DFT results

compound, symmetry, theory, mixing enthalpy with respect to I-43m Cs3TaPo4 and I-43m Cs3NbPo4 [meV atom⁻¹]
cubic NbTaCs6Po8, P-43m, MS0, 0.010